formula	symmetry	method	field gradient Vzz (Au) [×10²¹ V/m²]	field gradient's asymmetry (Au)	quadrupole coupling size (Au) [MHz]	highest NQR line (Au) [MHz]
intermetallic BaAgAuSn2	I-4m2	DFT (r2SCAN)	-2.29	0.00	30.3	15.2